{"formula": "tetragonal magnesium gallium aluminum sulfide MgGaAlS₄", "sg": "I-4", "xc": "DFT (r2SCAN)", "mean phonon frequency ⟨ω⟩ for Mg atoms [1/cm]": 253, "mean phonon frequency ⟨ω⟩ for Ga atoms [1/cm]": 182, "mean phonon frequency ⟨ω⟩ for Al atoms [1/cm]": 337, "mean phonon frequency ⟨ω⟩ for S atoms [1/cm]": 257}
{"formula": "orthorhombic intermetallic BaCaPb", "sg": "Pnma", "xc": "DFT (r2SCAN)", "mean phonon frequency ⟨ω⟩ for Ba atoms [1/cm]": 66, "mean phonon frequency ⟨ω⟩ for Ca atoms [1/cm]": 145, "mean phonon frequency ⟨ω⟩ for Pb atoms [1/cm]": 62}
{"formula": "cubic intermetallic Zr₆Co₇Al₁₆", "sg": "Fm-3m", "xc": "DFT (r2SCAN)", "mean phonon frequency ⟨ω⟩ for Zr atoms [1/cm]": 158, "mean phonon frequency ⟨ω⟩ for Co atoms [1/cm]": 195, "mean phonon frequency ⟨ω⟩ for Al atoms [1/cm]": 300}
{"formula": "CaZnOS", "sg": "P63mc", "xc": "DFT (r2SCAN)", "mean phonon frequency ⟨ω⟩ for Ca atoms [1/cm]": 204, "mean phonon frequency ⟨ω⟩ for Zn atoms [1/cm]": 160, "mean phonon frequency ⟨ω⟩ for O atoms [1/cm]": 395, "mean phonon frequency ⟨ω⟩ for S atoms [1/cm]": 248}